crystal & symmetry & system & theory & remark & quadrupole coupling eQVzz/h of ²⁷Al [MHz] & net spin on the atom (in its Voronoi cell) [electrons] \\
\hline
α-Al2O3 & R-3c & Mg on Al's site next to Mg on Al's site, charge +1, spin 3/2, about C1 symmetry, nucleus: Al with 6 O at 1.83 to 2.01 Å, 1.83 Å from the atom with the most spin, mean of 2 alike & PBEsol on HSE06 geometries & the ground state is unsure & 3.91 & -0.004 \\
AlN & - & O incorporated on the N sublattice neighboring Zr incorporated on the Al sublattice (O$_{N}$–Zr$_{Al}$), charge +1, spin 1/2, about Cs symmetry, nucleus: Al with 4 N at 1.88 to 1.90 Å, 3.28 Å from the atom with the most spin, mean of 2 alike & PBEsol on HSE06 geometries & - & -1.19 & 0.009 \\